DFT results

Formula  Space group  Case  Theory  Result
tetragonal ordered AlSb<sub>0.5</sub>As<sub>0.5</sub>  P-4m2, #115  3d5/2 core orbital of arsenic  HSE  binding energy relative to the valence band maximum 39.98 eV
tetragonal BaLa<sub>2</sub>O<sub>5</sub>Pt  P4/mbm, #127  1s core orbital of oxygen  HSE  binding energy relative to the valence band maximum 527.40 eV
monoclinic AgO<sub>8</sub>P<sub>2</sub>Ta  C2/m, #12  4f core orbital of tantalum, reference: tantalum, in space group 229  r²SCAN  binding energy relative to the valence band maximum 25.90 eV; core-level ΔE<sub>b</sub> 4.30 eV; initial-state CLS 2.27 eV; final-state contribution to the CLS 2.03 eV
monoclinic MnPS<sub>3</sub>  C2/m, #12  2p3/2 core orbital of sulfur  HSE  binding energy relative to the valence band maximum 160.84 eV
rhombohedral GeTe  -  3d core orbital of tellurium, reference: NiTe2, in space group 164  r²SCAN  binding energy relative to the valence band maximum 572.79 eV; core-level ΔE<sub>b</sub> 0.17 eV; initial-state CLS -0.24 eV; final-state contribution to the CLS 0.40 eV
orthorhombic O<sub>4</sub>SbTa  Pnna, #52  4f7/2 core orbital of tantalum  HSE  binding energy relative to the valence band maximum 23.26 eV
zinc-blende GaAs  F-43m  Ga 2p core level, reference: gallium, in space group 64  r²SCAN  binding energy relative to the valence band maximum 1116.65 eV; core-level ΔE<sub>b</sub> 0.25 eV; initial-state CLS -0.32 eV; final-state contribution to the CLS 0.56 eV
monoclinic BiS<sub>6</sub>Sc<sub>3</sub>  P2<sub>1</sub>/m, #11  4f7/2 core orbital of bismuth  HSE  binding energy relative to the valence band maximum 156.16 eV